Computed values

hydroxylated monoclinic HfO₂(001) (bridging OH density 7.6 nm⁻²), band of the bend of OH bonded to two Hf (the higher in wavenumber of 2 such; one mode per cell) at the reacting site before the step O-H* + O-MoO2Cl* → (O)2MoO2* + HCl (earlier: MoO2Cl2 binds at O-H and loses Cl as HCl), 1.1 nm² cell by r²SCAN+rVV10 (remark: not checked against measurements) -> IR band intensity per simulation cell (electric field along the surface normal) 0.1 km/mol
ZrHfO₄ [No. 7], oxygen interstitial, net spin 1 μB at charge -1 and 0 μB at charge -2 by DFT (r2SCAN) (remark: one charge is never the lowest (negative U); from an extrapolated curve; such values missed their lab check) -> reorganisation energy λ for q = -1, starting at the q = -2 equilibrium geometry 1.18 eV, HR factor, q = -1, starting at the q = -2 geometry 36
theta-Al₂O₃, nitrogen–nitrogen defect pair (N_O–N_O), charge +1, spin 1/2, on the O site with 3 Al at a mean 1.79 Å and the O site with 3 Al at a mean 1.79 Å, about C2h symmetry, nucleus: O with 4 Al at 1.76 to 2.00 Å, 2.61 Å from the atom with the most spin, mean of 4 alike by r²SCAN on HSE06 geometries (remark: this charge is never the stable one; in a test radical the isotropic part was over 25% off the all-electron value) -> isotropic hyperfine parameter a for ¹⁷O 1.89 MHz, ¹⁷O dipolar hyperfine coupling T (A∥ = a_iso + 2T) -0.67 MHz
Mn diffusion along the Σ5 (310)[001] symmetric tilt grain boundary in fcc Cu by DFT (r2SCAN) (remark: this method missed its lab check) -> Q ∥ [001] (incl. any defect formation) 1.42 eV, Q ∥ [13̄0] (incl. any defect formation) 1.59 eV, change in diffusion activation energy from bulk to boundary (direction of lowest activation energy) -0.47 eV, activation energy of the triple product sδD_gb minus that of bulk diffusion (easiest direction) -1.03 eV
IrCl(CO)3 adsorbed on Al/Ir-terminated IrAl(110) precovered with 5.9 CH3 per nm², 1.02 nm² cell by optB88-vdW//rev-vdW-DF2 (remark: the same calculation in rev-vdW-DF2 missed its lab check on clean surfaces; an adsorbed state may be short-lived; it may split as it lands) -> change in adsorption energy relative to the clean surface (positive = weaker binding) 0.42 eV
SiGe oxide etching by OH⁻(aq) (cluster Ge(OH)₃-OSiH₃, Ge-O bond broken), 6 further explicit waters, etchant at 1 mol/L, associative path by ωB97M-V/C-PCM//B3LYP-D4 (remark: this method missed its lab check; in ωB97M-V/SMD it lies below a neighboring minimum, so is no barrier from that side) -> relative free energy of the second transition structure (H transfer) at 25 °C, with the sum of the isolated reactants set to zero -2.4 kJ mol⁻¹
wurtzite-structure GaN containing 12.5 at.% beryllium and 12.5 at.% germanium relative to total cations, stress-free, one quasi-random Ga36Be6Ge6N48 cell by hybrid DFT (HSE06) (remark: this method missed its lab check) -> calculated energy gap (counting any defect levels) 2.92 eV
amorphous In-Ga-Zn-O (In:Ga:Zn = 4:1:1), Ga atom (neighbours O at 1.83, 1.90 and 1.94 Å; nearest metal In at 2.66 Å; 3.15 Å from the defect) with the most spin in its sphere at an O vacancy holding one H (charge 0; as H on metal; the missing O was bonded to 3 In; nearest metals In at 1.9 Å, In at 2.3 Å, In at 2.8 Å, In at 3.1 Å and Ga at 3.1 Å) by DFT (r2SCAN) (remark: not checked against measurements; a learned potential made the glass; the structure isn't a minimum in HSE06; this method's Ga and In couplings were 30 to 70% too small in two measured radicals; the isotropic part lacks core polarization; this form is never the stable one in HSE06) -> Ga-69 isotropic HFCC 989 MHz, ⁶⁹Ga principal hyperfine coupling (smallest in magnitude) 934 MHz, principal ⁶⁹Ga HFCC (middle in magnitude) 944 MHz, ⁶⁹Ga HFC tensor principal value of greatest magnitude 1088 MHz